First-principles data

r²SCAN run on orthorhombic LiAcZr₂N₄ (Cmcm) finished: calculated least direct gap with spin-orbit coupling = 0.60 eV
r²SCAN run on orthorhombic Na₂PbZnF₈ (Cmmm) finished: calculated least direct gap with spin-orbit coupling = 2.86 eV
r²SCAN run on monoclinic ZrSn(PO₄)₂ (C2/m) finished: calculated least direct gap with spin-orbit coupling = 4.16 eV
r2SCAN+rVV10 run on trigonal TlInGa₂Cl₈ (P3̄) finished: calculated least direct gap with spin-orbit coupling = 3.73 eV
r²SCAN run on orthorhombic AgAlSnSe₄ (Imma) finished: calculated least direct gap with spin-orbit coupling = 0.29 eV
r²SCAN run on K2LiTa6O12(PO4)3 (P1) finished: calculated least direct gap with spin-orbit coupling = 3.67 eV
r²SCAN run on tetragonal Na₃AuO₃ (P4₂/mnm) finished: calculated least direct gap with spin-orbit coupling = 2.39 eV
r2SCAN+rVV10 run on monoclinic Sb(SO₄)(OH)·H₂O (P2₁/c) finished: calculated least direct gap with spin-orbit coupling = 5.00 eV
r2SCAN+rVV10 run on triclinic HgC₃NH₄Cl₂ (P1̄) finished: calculated least direct gap with spin-orbit coupling = 2.96 eV
r2SCAN+rVV10 run on triclinic C₁₈H₁₄I₂N₂O₂ (P1̄) finished: calculated least direct gap with spin-orbit coupling = 1.75 eV
r2SCAN+rVV10 run on orthorhombic ordered RbI₀.₈Cl₀.₂ (Immm) finished: calculated least direct gap with spin-orbit coupling = 4.09 eV
r2SCAN+rVV10 run on orthorhombic Hg₃S₂ (Fdd2) finished: calculated least direct gap with spin-orbit coupling = 1.61 eV